Simulation summary

Calculations on P-3m1 HfS₂ doped with 6.2×10^20 cm^-3 As on S sites (2.08% substitution) (bulk layered crystal, periodic array of neutral dopants, at the undoped r2SCAN+rVV10 lattice, no spin-orbit coupling) with LAK on r2SCAN+rVV10 geometries (remark: not checked against measurements; the valence band edge is ill-defined) yield a calculated mean position of the lowest impurity band in the minority spin channel within the gap above E_VBM of 0.08 eV, a calculated bottom of the lowest-lying minority-spin impurity band within the bandgap, relative to the VBM of 0.00 eV, a calculated E_IB,top − E_VBM for the lowest minority-spin in-gap impurity band of 0.25 eV, an occupancy f of the lowest minority-spin impurity band (IB) in the gap of 100 %, a share on As of the lowest minority-spin impurity band in the gap of 28 % and a lowest minority-spin in-gap IB weight on As's neighbors of 17 %.
With r2SCAN+rVV10, we obtain for the reaction Al* + In(CH3)3(g) → [1 In in Al's place]* + Al(CH3)3(g) at a top Al atom (originally bonded to 3 O) on unmodified α-Al₂O₃(0001) surface (1.37 nm² cell) (remark: not checked against measurements) a reaction energy of the conversion of 3.12 eV.
With r2SCAN-D4//ωB97X-D3(BJ), we obtain for an intermediate of the gas-phase ligand exchange Ru(dmpd)2 + AlCl3 → Ru(dmpd)Cl + Al(dmpd)Cl2 (singlet, with both the old and the new bonds; dmpd: 2,4-dimethylpentadienyl) (remark: not checked against measurements) a ΔH_298 with respect to the isolated reactants of -73.0 kJ/mol.
With HISS, we obtain for the point defect Ir(Zr) in monoclinic ZrO₂ (P2₁/c, #14) (net spin 1 μB at charge 0 and 0 μB at charge -1) (remark: the host also self-traps holes; such values missed their lab check) a classical (Franck-Condon) emission energy for radiative hole capture at charge -1 of 2.21 eV and a vertical hole photoionization energy of the defect in charge state 0 of 3.99 eV.
Calculations on N on O's site with added H near the interface of amorphous HfO2 on amorphous In3GaZn2O8 (6.4 Å into the amorphous In3GaZn2O8 from interface 1) with r²SCAN (remark: one site in one model; includes a wider rearrangement of the stack; its depth differs with its charge; the passivant doesn't stay bonded at the defect; not checked against measurements) yield an E_bind of H (isolated-atom reference, positive = stable against loss of the atom), same charge +5 with and without the atom of 3.31 eV, an E_bind of H (isolated-atom reference, positive = stable against loss of the atom), same charge +4 with and without the atom of 4.10 eV and an energy gain on capture of a free H atom (positive if bound), Fermi level at the a-In₃GaZn₂O₈ valence band maximum of 3.83 eV.
Calculations on the gas-phase dissociative ionization e⁻ + MoO2(NH2)(iPr-amd) → MoO2(NH2)⁺ + iPr-amd + 2 e⁻ (iPr-amd: N,N'-diisopropylacetamidinato) with ωB97M-V//ωB97X-D3(BJ) (remark: not checked against measurements) yield a thermodynamic threshold energy at 0 K of 12.35 eV.
Calculations on a Zn atom (bonded to 4 O; 3.63 Å from the defect) at an O vacancy (charge 0; the missing O was bonded to 2 Ga and 1 Zn; nearest metals Zn at 1.5 Å, Ga at 1.9 Å, Ga at 2.4 Å, Zn at 3.2 Å and Zn at 3.4 Å) in amorphous Ga-Zn oxide (Ga:Zn = 1:2) with r²SCAN (remark: such values missed their lab check; a learned potential made the glass) yield a nuclear quadrupole coupling constant C_Q of ⁶⁷Zn of -14.6 MHz and an EFG asymmetry parameter η of 0.54.
Calculations on a Ga atom (with a share of the trapped electrons; neighbours O at 1.87, 1.91 and 1.97 Å; nearest metal Ga at 2.40 Å; 1.56 Å from the defect) at an O vacancy holding one H (charge -1; as H on metal; the missing O was bonded to 3 Ga; nearest metals Ga at 1.6 Å, Ga at 1.7 Å, Ga at 2.1 Å, Ga at 3.2 Å and Ga at 3.6 Å) in amorphous GaZnO_x (Ga/Zn = 5/1) with LAK ΔSCF on r2SCAN geometries (remark: not checked against measurements; a learned potential made the glass; metals trap two of the electrons; without the cell's charged background, about 0.2 eV higher per unit of positive charge) yield a ΔE_B(Ga 2p) with respect to the pristine-film Ga average of -0.28 eV.
With HSE06 on r2SCAN geometries, we obtain for an In atom (bonded to 6 O; 3.73 Å from the defect) at an O vacancy holding two H (charge 0; as two H on metals; the missing O was bonded to 3 In and 1 Ga; nearest metals In at 2.1 Å, Ga at 2.2 Å, In at 2.4 Å, In at 2.4 Å and Ga at 3.7 Å) in a-InGaZnO (In:Ga:Zn = 3:2:1) (remark: such values missed their lab check, which had only other elements; a learned potential made the glass) a ¹¹⁵In NQCC (C_Q) of -239 MHz.
With GGA-PBEsol, we obtain for the band of the bend of CH bonded to two C and Pt (the 7th highest in wavenumber of 7 such; 2 modes per cell) at the reacting site after the step Pt(MeCp)Me3 → Pt(MeCp)Me2* + Me* on Ru(0001) with hcp-site O at one-quarter-monolayer coverage in a (2×2) arrangement (1.0 nm² cell) (remark: such values missed their lab check in r2SCAN+rVV10; the product may have lower forms) a harmonic band position averaged over modes with intensities as weights of 767 cm-1.
Calculations on the reaction SiI2OCH(CH2N(CH3)2)(CH3)* → SiIOCH(CH2N(CH3)2)(CH3)* + I* on Ni/Si-terminated NiSi(010) (axes b < a < c) with r2SCAN+rVV10//rev-vdW-DF2 (remark: not checked against measurements; the surface itself rearranges) yield a reaction energy at infinite separation of the adsorbed species of -0.71 eV.
With LAK on r2SCAN geometries, we obtain for an O atom (bonded to 2 In and 2 Ga; to 2 In and 1 Ga without the defect; 3.65 Å from the defect) at an O vacancy (charge +2; the missing O was bonded to 2 In and 1 Ga; nearest metals Ga at 1.7 Å, In at 2.1 Å, In at 2.3 Å, In at 3.2 Å and Ga at 3.3 Å) in a-InGaZnO (In:Ga:Zn = 3:1:1) (remark: such values missed their lab check; a learned potential made the glass) a C_Q(¹⁷O) of 4.17 MHz.